the aqueous cleavage of the Ta-O bond of TaO(OH)2-OTaO(OH)2 (a cluster model of Ta2O5) by water, 1 further explicit water, in pure water, hydrolysis by ωB97M-V/SMD//B3LYP-D4 (remark: this method missed its lab check; includes the metal's uptake of water; the metal may hold too few waters; forms with a further bridge, which can be much lower, were left out) -> free energy of the pre-reaction complex with respect to the isolated reactants at 25 °C -40.3 kJ/mol, Gibbs free energy of the product complex relative to the separated reactants at 25 °C 17.8 kJ/mol
the aqueous oxidation of the Si-C bond of Si(OH)2F-CH3 (a cluster model of a low-k organosilicate) by HO2⁻, 3 further explicit waters, etchant at 1 mol/L, multistep oxidation by PBE0-D3(BJ)/SMD//B3LYP-D4 (remark: this method missed its lab check) -> free energy of the pre-reaction complex with respect to the isolated reactants at 25 °C -19.9 kJ/mol, relative Gibbs energy of TS1 (Si-O formation, 25 °C, separated reactants taken as zero) 20.0 kJ/mol, ΔG(INT) vs. separated reactants (adduct, 25 °C) 0.3 kJ/mol, ΔG of TS2 relative to the separated reactants (C–O formation, Si–C and O–O cleavage, H transfer, 25 °C) 92.8 kJ/mol, Gibbs free energy of the product complex relative to the separated reactants at 25 °C -339.6 kJ/mol
cleavage of the Si–N bond of the silicon nitride cluster model Si(OH)3-NHSiH3 by HF in aqueous solution, cluster-continuum, 1 added explicit waters, etchant at 1 M, addition–elimination via an adduct by PBE0-D3(BJ)/SMD//B3LYP-D4 (remark: this method missed its lab check) -> free energy of the pre-reaction complex with respect to the isolated reactants at 25 °C 19.0 kJ/mol, relative Gibbs energy of TS1 (Si-F formation, 25 °C, separated reactants taken as zero) 63.7 kJ/mol, ΔG(INT) vs. separated reactants (adduct, 25 °C) -12.3 kJ/mol, Gibbs energy at 25 °C of the second transition state, where the silicon–nitrogen bond breaks, referenced to infinitely separated reactants -5.9 kJ/mol, Gibbs free energy of the product complex relative to the separated reactants at 25 °C -38.3 kJ/mol
Ge–Ge bond oxidation in Ge(GeH3)2(OH)-GeH3 (a germanium cluster model) by H2SO5 in aqueous solution, extra explicit H2O: 3, etchant: 1 M and preassociated, oxidation: single-step by PBE0-D3(BJ)/SMD//B3LYP-D4 (remark: this method missed its lab check) -> free energy of the pre-reaction complex with respect to the isolated reactants at 25 °C 1.1 kJ/mol, TS free energy vs. isolated reactants (2 new Ge-O bonds, Ge-Ge and O-O cleaved, H transfer) at 25 °C 84.5 kJ/mol, Gibbs free energy of the product complex relative to the separated reactants at 25 °C -369.4 kJ/mol
oxidation of GeH3-H at its Ge-H bond by H2O2 with F⁻ ions in aqueous solution, extra explicit H2O: 3, etchant: 1 M and preassociated, oxidation: single-step by r²SCAN-D4/SMD//B3LYP-D4 (remark: this method missed its lab check) -> free energy of the pre-reaction complex with respect to the isolated reactants at 25 °C 20.5 kJ/mol, Gibbs free energy of activation from the separated reactants, Ge–O and H–O forming, Ge–H and O–O breaking, H transferred, T = 25 °C 129.0 kJ/mol, Gibbs free energy of the product complex relative to the separated reactants at 25 °C -334.7 kJ/mol
Hf–O bond cleavage of the Hf(OH)3–OY(OH)2(H2O) cluster (a doped/mixed HfO2 model) by H2O2 in water, O–O bond retained, 3 added explicit waters, c(etchant) = 1 mol/L, via initial addition of the new group to the metal by PBE0-D3(BJ)/SMD//B3LYP-D4 (remark: this method missed its lab check; includes the metal's uptake of water; the metal may hold too few waters; forms with a further bridge, which can be much lower, were left out) -> free energy of the pre-reaction complex with respect to the isolated reactants at 25 °C -88.7 kJ/mol, first transition-state free energy with respect to infinitely separated reactants (hafnium–oxygen bond formation and hydrogen transfer, 25 °C) -71.5 kJ/mol, ΔG(INT1) at 25 °C relative to separated reactants (scissile bond intact, incoming non-water ligand coordinated to the metal) -102.3 kJ/mol, ΔG‡ of TS2 (2 H transfers) measured from the separated reactants at 25 °C -97.9 kJ/mol, ΔG(separated reactants → Int2) at 25 °C, with the bond still intact and a new ligand other than water on the metal -116.4 kJ/mol, ΔG(TS3, Hf–O cleavage) vs. separated reactants at 25 °C -55.8 kJ/mol
Si-Si bond cleavage in Si(SiH3)(OH)2-SiH3 (a cluster model of silicon) by OH⁻ in aqueous solution, 1 M etchant, 6 more waters treated explicitly, associative channel by LC-ωPBE-D3(BJ)/SMD//B3LYP-D4 (remark: this method missed its lab check) -> free energy of the pre-reaction complex with respect to the isolated reactants at 25 °C -21.6 kJ/mol, Gibbs free energy of the first transition state (Si-O bond formation and 2 H transfers) relative to the separated reactants at 25 °C 30.8 kJ/mol, Gibbs energy change from the separated reactants to the first intermediate (adduct) at 25 °C 15.8 kJ/mol, free energy of the second transition state (Si–Si bond breaking) with respect to the isolated reactants at 25 °C 26.5 kJ/mol, ΔG(separated reactants → Int2) at 25 °C, with the bond cleaved and a new substituent on the central atom -2.5 kJ/mol, Gibbs free energy of TS3 (H transfer) relative to the separated reactants at 25 °C -1.5 kJ/mol
NH4⁺-assisted Si–Ge cleavage by aqueous HF2⁻ in the Si(GeH3)3-GeH3 model of SiGe, explicit solvation by 3 extra waters, 1 molar etchant in preassociated form, direct channel, not via an adduct by ωB97M-V/C-PCM//B3LYP-D4 (remark: this method missed its lab check) -> free energy of the pre-reaction complex with respect to the isolated reactants at 25 °C 53.0 kJ/mol, free energy of activation for the first step (Si–F bond formation with Si–Ge bond scission and H transfer) measured from the separated reactants at 25 °C 122.5 kJ/mol, G_rel of the intermediate after bond scission and attachment of a new group to the center (25 °C, reference: separated reactants) 116.9 kJ/mol, G(TS2) − G(separated reactants) for H transfer at 25 °C 121.8 kJ/mol, Gibbs free energy of the product complex relative to the separated reactants at 25 °C 8.0 kJ/mol
Si-H bond of Si(OSiH3)(SiH3)2-H, a model cluster for native silicon oxide, oxidized by aqueous H2O2 with added NH3, stepwise oxidation by 1 molar preassociated etchant with 3 added explicit waters by LC-ωPBE-D3(BJ)/SMD//B3LYP-D4 (remark: this method missed its lab check) -> free energy of the pre-reaction complex with respect to the isolated reactants at 25 °C 28.0 kJ/mol, first transition-state free energy with respect to infinitely separated reactants (silicon–oxygen bond formation and hydrogen transfer, 25 °C) 34.8 kJ/mol, ΔG(INT) vs. separated reactants (adduct, 25 °C) 32.0 kJ/mol, Gibbs free energy of TS2 (H–O formation, Si–H and O–O cleavage, H transfer) relative to the separated reactants at 25 °C 102.2 kJ/mol, Gibbs free energy of the product complex relative to the separated reactants at 25 °C -419.9 kJ/mol
the aqueous oxidation of the Si-H bond of SiH(SiH3)2-H (a cluster model of silicon) by HO2⁻, no further explicit waters, etchant at 1 mol/L, multistep oxidation by ωB97M-V/C-PCM//B3LYP-D4 (remark: this method missed its lab check; with so few waters the separated reactants lie too high, so the etchant seems too reactive) -> free energy of the pre-reaction complex with respect to the isolated reactants at 25 °C 29.1 kJ/mol, ΔG(INT) vs. separated reactants (adduct, 25 °C) -34.4 kJ/mol, Gibbs free energy of the product complex relative to the separated reactants at 25 °C -441.4 kJ/mol
aqueous cleavage of the Si-O bond of Si(OH)3-OPO(OH)2 (a cluster model of phosphosilicate glass) by HO2⁻ (keeping its O-O bond), 1 M etchant, 3 more waters treated explicitly, associative channel by r²SCAN-D4/SMD//B3LYP-D4 (remark: this method missed its lab check) -> free energy of the pre-reaction complex with respect to the isolated reactants at 25 °C -97.4 kJ/mol, Gibbs free energy of the first transition state (Si-O bond formation and 2 H transfers) relative to the separated reactants at 25 °C -41.4 kJ/mol, ΔG(INT) vs. separated reactants (adduct, 25 °C) -55.7 kJ/mol, Gibbs energy at 25 °C of the second transition state, where the silicon–oxygen bond breaks, referenced to infinitely separated reactants -42.7 kJ/mol, Gibbs free energy of the product complex relative to the separated reactants at 25 °C -81.0 kJ/mol
aqueous oxidation of the Si-Si bond of SiF3-SiH2PH2 (a cluster model of phosphorus-doped silicon) by HO2⁻, 3 more waters included explicitly, 1 mol dm⁻³ etchant, oxidation proceeds stepwise by r²SCAN-D4/SMD//B3LYP-D4 (remark: this method missed its lab check) -> free energy of the pre-reaction complex with respect to the isolated reactants at 25 °C 16.5 kJ/mol, ΔG(INT) vs. separated reactants (adduct, 25 °C) -61.4 kJ/mol, Gibbs energy of the second transition state relative to the separated reactants (2 Si-O bonds form, Si-Si breaks, O-O breaks and H transfer, 25 °C) -63.0 kJ/mol, Gibbs free energy of the product complex relative to the separated reactants at 25 °C -596.4 kJ/mol
HF-containing peracetic acid (aq) oxidation of the Ge-Si bond of GeH(SiH3)(OH)-SiH3 (SiGe cluster model), stepwise oxidation by 1 molar preassociated etchant with 3 added explicit waters by PBE0-D3(BJ)/SMD//B3LYP-D4 (remark: this method missed its lab check) -> free energy of the pre-reaction complex with respect to the isolated reactants at 25 °C 17.0 kJ/mol, Gibbs free energy of the first transition state (Si-O bond formation and 3 H transfers) relative to the separated reactants at 25 °C 60.7 kJ/mol, ΔG(INT) vs. separated reactants (bond intact, 25 °C) 57.3 kJ/mol, Gibbs energy of the second transition state relative to the separated reactants (Ge-O forms, Ge-Si breaks, O-O breaks and 3 H transfers, 25 °C) 66.3 kJ/mol, Gibbs free energy of the product complex relative to the separated reactants at 25 °C -420.2 kJ/mol
Si–Si bond oxidation by H2O2 in the presence of NH3 in water (SiH(SiH3)F-SiH3 cluster model of Si), stepwise oxidation by 1 molar preassociated etchant with 3 added explicit waters by LC-ωPBE-D3(BJ)/SMD//B3LYP-D4 (remark: this method missed its lab check) -> free energy of the pre-reaction complex with respect to the isolated reactants at 25 °C 20.4 kJ/mol, ΔG(INT) vs. separated reactants (adduct, 25 °C) 5.6 kJ/mol, TS2 free energy at 25 °C referenced to infinitely separated reactants (Si-O bond making, Si-Si and O-O bond breaking, 2 H transfers) 57.9 kJ/mol, Gibbs free energy of the product complex relative to the separated reactants at 25 °C -511.2 kJ/mol
cleavage of the Si–O bond in SiH3-OH by OH⁻ in aqueous solution, 1 M etchant, 3 more waters treated explicitly, associative channel by ωB97M-V/SMD//B3LYP-D4 (remark: this method missed its lab check) -> free energy of the pre-reaction complex with respect to the isolated reactants at 25 °C -11.3 kJ/mol, relative Gibbs energy of TS1 (Si-O formation, 25 °C, separated reactants taken as zero) 39.1 kJ/mol, ΔG(INT) vs. separated reactants (adduct, 25 °C) 10.4 kJ/mol, Gibbs energy at 25 °C of the second transition state, where the silicon–oxygen bond breaks, referenced to infinitely separated reactants 38.9 kJ/mol, Gibbs free energy of the product complex relative to the separated reactants at 25 °C -14.5 kJ/mol
aqueous oxidation of the Si-H bond of Si-H on the dimer of a nine-atom cage cut from Si(100) and capped with H (a cluster model of silicon) by H2O2 with HCl, extra explicit H2O: 3, etchant: 1 M and preassociated, oxidation: single-step by r²SCAN-D4/SMD//B3LYP-D4 (remark: this method missed its lab check) -> free energy of the pre-reaction complex with respect to the isolated reactants at 25 °C 28.5 kJ/mol, Gibbs free energy of activation from the separated reactants, Si–O and H–O forming, Si–H and O–O breaking, H transferred, T = 25 °C 79.2 kJ/mol, Gibbs free energy of the product complex relative to the separated reactants at 25 °C -391.4 kJ/mol
cleavage of the Ge–Ge bond in Ge(GeH3)(OH)2-GeH3 (Ge cluster model) by F⁻ in aqueous solution, 1 M etchant, 2 more waters treated explicitly, associative channel by LC-ωPBE-D3(BJ)/SMD//B3LYP-D4 (remark: this method missed its lab check) -> free energy of the pre-reaction complex with respect to the isolated reactants at 25 °C 15.8 kJ/mol, relative Gibbs energy of TS1 (Ge-F formation, 25 °C, separated reactants taken as zero) 38.8 kJ/mol, Gibbs energy change from the separated reactants to the first intermediate (adduct) at 25 °C 41.2 kJ/mol, free energy of the second transition state (Ge–Ge bond breaking) with respect to the isolated reactants at 25 °C 112.4 kJ/mol, ΔG(separated reactants → Int2) at 25 °C, with the bond cleaved and a new substituent on the central atom 101.1 kJ/mol, Gibbs free energy of TS3 (H transfer) relative to the separated reactants at 25 °C 119.0 kJ/mol
the aqueous cleavage of the Al-O bond of Al(OH)2(H2O)-OAl(OH)2(H2O) (a cluster model of Al2O3) by acetic acid, 3 further explicit waters, etchant at 1 mol/L, a path on which the metal first binds the new group by r²SCAN-D4/SMD//B3LYP-D4 (remark: this method missed its lab check; includes the metal's uptake of water; the metal may hold too few waters; forms with a further bridge, which can be much lower, were left out) -> free energy of the pre-reaction complex with respect to the isolated reactants at 25 °C -34.7 kJ/mol, relative Gibbs energy of TS1 (Al-O formation, 25 °C, separated reactants taken as zero) -11.9 kJ/mol, ΔG of the intermediate vs. separated reactants (bond intact, new ligand other than H2O on the metal, 25 °C) -51.8 kJ/mol, Gibbs energy at 25 °C of the second transition state, where the aluminum–oxygen bond breaks, referenced to infinitely separated reactants 1.6 kJ/mol, Gibbs free energy of the product complex relative to the separated reactants at 25 °C -36.5 kJ/mol
rupture of the Si–Cl bond in Si(OH)3-Cl by hydrolysis in aqueous medium with HF as promoter, explicit solvation by 3 extra waters, 1 molar etchant, direct channel, not via an adduct by DLPNO-CCSD(T)/CBS//B3LYP-D4 plus ωB97M-V/SMD solvation (remark: this method missed its lab check) -> free energy of the pre-reaction complex with respect to the isolated reactants at 25 °C 22.7 kJ/mol
the aqueous cleavage of the Ge-O bond of Ge(OH)3-OH by HF with H3O⁺, 3 further explicit waters, etchant at 1 mol/L, its parts already together, associative path by ωB97M-V/C-PCM//B3LYP-D4 (remark: this method missed its lab check) -> free energy of the pre-reaction complex with respect to the isolated reactants at 25 °C 26.0 kJ/mol, Gibbs free energy of the first transition state (Ge-F bond formation and 2 H transfers) relative to the separated reactants at 25 °C 34.6 kJ/mol, ΔG(INT) vs. separated reactants (adduct, 25 °C) -5.0 kJ/mol, Gibbs energy at 25 °C of the second transition state, where the germanium–oxygen bond breaks, referenced to infinitely separated reactants 10.0 kJ/mol, Gibbs free energy of the product complex relative to the separated reactants at 25 °C 6.4 kJ/mol
the aqueous cleavage of the Si-C bond of Si(OH)3-CF3 (a cluster model of a low-k film, as made or after a plasma) by HF2⁻, 3 further explicit waters, etchant at 1 mol/L, associative path by LC-ωPBE-D3(BJ)/SMD//B3LYP-D4 (remark: this method missed its lab check) -> free energy of the pre-reaction complex with respect to the isolated reactants at 25 °C 8.3 kJ/mol, first transition-state free energy with respect to infinitely separated reactants (silicon–fluorine bond formation and hydrogen transfer, 25 °C) 21.9 kJ/mol, ΔG(INT) vs. separated reactants (adduct, 25 °C) -4.7 kJ/mol, Gibbs free energy change ΔG on going from the separated reactants to the second TS (Si–C scission and hydrogen transfer) at 25 °C 70.8 kJ/mol, Gibbs free energy of the product complex relative to the separated reactants at 25 °C -104.1 kJ/mol
aqueous reaction Si(NHSiH3)2(NH2)-NH2 + H2F3⁻ (Si–N scission, SiN_x cluster model), 1 M etchant, 3 more waters treated explicitly, associative channel by PBE0-D3(BJ)/SMD//B3LYP-D4 (remark: this method missed its lab check) -> free energy of the pre-reaction complex with respect to the isolated reactants at 25 °C -5.0 kJ/mol, relative Gibbs energy of TS1 (Si-F formation, 25 °C, separated reactants taken as zero) 17.1 kJ/mol, ΔG(INT) vs. separated reactants (adduct, 25 °C) -38.0 kJ/mol, Gibbs energy at 25 °C of the second transition state, where the silicon–nitrogen bond breaks, referenced to infinitely separated reactants -14.4 kJ/mol, Gibbs free energy of the product complex relative to the separated reactants at 25 °C -81.3 kJ/mol
aqueous oxidation of the Ge-Ge bond of Ge(OGeH3)(GeH3)2-GeH3 (a cluster model of germanium under its native oxide) by HO2⁻, 3 more waters included explicitly, 1 mol dm⁻³ etchant, oxidation proceeds stepwise by LC-ωPBE-D3(BJ)/SMD//B3LYP-D4 (remark: this method missed its lab check) -> free energy of the pre-reaction complex with respect to the isolated reactants at 25 °C 15.3 kJ/mol, ΔG(INT) vs. separated reactants (adduct, 25 °C) 17.1 kJ/mol, Gibbs energy at 25 °C of the 2nd TS (forming bond Ge–O, breaking bonds Ge–Ge and O–O) minus that of the separated reactants 106.2 kJ/mol, Gibbs free energy of the product complex relative to the separated reactants at 25 °C -343.3 kJ/mol
aqueous-phase hydrolysis of the Ge-O linkage by H3O⁺ in the Ge(OGeH3)(OH)2-OGeH3 cluster representing GeO2, 1 M etchant, 3 more waters treated explicitly, associative channel by LC-ωPBE-D3(BJ)/SMD//B3LYP-D4 (remark: this method missed its lab check; probably too high, as the hydronium must stay beside the bond) -> free energy of the pre-reaction complex with respect to the isolated reactants at 25 °C 20.0 kJ/mol, first transition-state free energy with respect to infinitely separated reactants (germanium–oxygen bond formation and hydrogen transfer, 25 °C) 43.6 kJ/mol, Gibbs energy change from the separated reactants to the first intermediate (adduct) at 25 °C 39.5 kJ/mol, relative Gibbs energy of the adduct INT2 (25 °C, separated reactants as zero) 50.5 kJ/mol, ΔG(TS3, Ge–O cleavage) vs. separated reactants at 25 °C 51.8 kJ/mol, Gibbs free energy of the product complex relative to the separated reactants at 25 °C 28.4 kJ/mol